* Sn4Ge3(0 0 1) surface (C2/m, No. 12), d_slab = 18.5 Å: r2SCAN meta-GGA (remark: doubtful: it includes the strain energy of another functional's geometry) surface energy 0.25 J/m²
* B20 CoGe (P213), (001) surface, 7.0 Å film: r2SCAN meta-GGA surface energy 1.41 J/m²
* GeTiO4(1 0 0) surface (Cmmm, No. 65), d_slab = 9.6 Å: DFT-LDA (remark: doubtful: it includes the strain energy of another functional's geometry) surface energy 0.96 J/m²
* LaLuO3(11-20) surface (P3m1, No. 156), d_slab = 7.5 Å: PBE+D3(BJ) (remark: doubtful: it includes the strain energy of another functional's geometry) surface energy 1.26 J/m²
* CuO (P42/mmc), (101) surface, 7.6 Å film: DFT (PBE) (remark: doubtful: it includes the strain energy of another functional's geometry) surface energy 0.59 J/m²
* pyrite PtP2(0 0 1) surface, d_slab = 11.4 Å: DFT (PBE) (remark: doubtful: it includes the strain energy of another functional's geometry) surface energy 1.45 J/m²
* HfTaSi (Pnma), (010) surface, 5.4 Å film: optB88-vdW (remark: doubtful: it includes the strain energy of another functional's geometry) surface energy 2.73 J/m²
* ordered Hf0.5Zr0.5O2(0 1 0) surface (Pmmn, No. 59), d_slab = 8.9 Å: DFT (PBEsol) surface energy 1.57 J/m²
* B3 AlAs(1 1 0) surface, d_slab = 10.1 Å: DFT (PBE) surface energy 0.71 J/m²
* double perovskite Ba2YTaO6(1 1 0) surface (Fm-3m, No. 225), d_slab = 6.0 Å: DFT (PBE) surface energy 1.21 J/m²
* tetragonal Cu2HgI4(1 0 1) surface, d_slab = 11.1 Å: PET-OMat-S+D3(BJ) (machine-learned potential) surface energy 0.26 J/m²
* clinopyroxene MgGeO3 (C2/c), (001) surface, 5.1 Å film: PW91 (remark: doubtful: it includes the strain energy of another functional's geometry) surface energy 1.18 J/m²
* InSe(0 1 0) surface (Pnnm, No. 58), d_slab = 16.6 Å: DFT (PBE) (remark: doubtful: it includes the strain energy of another functional's geometry) surface energy 0.42 J/m²
* Mn3Ge(1 1 1) surface (Pm-3m, No. 221), d_slab = 4.1 Å: DFT (PBEsol) surface energy 1.95 J/m²
* pyrite-type OsS2(0 0 1) surface, d_slab = 5.6 Å: MACE-MPA-0 (machine-learned potential) surface energy 1.34 J/m²
* AuAgAl(11-20) surface (R3m, No. 160), d_slab = 7.4 Å: MACE-MPA-0 (machine-learned potential) surface energy 0.85 J/m²